Simulation summary

[HSE06] HfZrO4 (space group Pc), La on Zr's site next to Sr on Hf's site, polar orthorhombic phase, Hf and Zr in alternate (001) planes, charge 0, spin 1/2, about C1 symmetry, nucleus: Zr with 7 O at 2.11 to 2.19 Å, 2.14 Å from the atom with the most spin (remark: the defect's images may have set the spin's place; the isotropic part is numerically unsure by about 3 MHz; the isotropic part lacks core polarization): ⁹¹Zr isotropic hyperfine coupling constant = 8.95 MHz
[PBEsol on HSE06 geometries] m-ZrO2, defect pair of a Ge dopant on a Zr site and a C dopant on an O site, charge -1, spin 1/2, on the O site with 4 Zr at a mean 2.21 Å, about C1 symmetry, nucleus: Zr with 6 O at 2.05 to 2.30 Å and 1 C at 2.37 Å, 2.37 Å from the atom with the most spin (remark: this charge is never the stable one; the isotropic part is numerically unsure by about 3 MHz; the isotropic part lacks core polarization): ⁹¹Zr isotropic hyperfine coupling constant = -54.7 MHz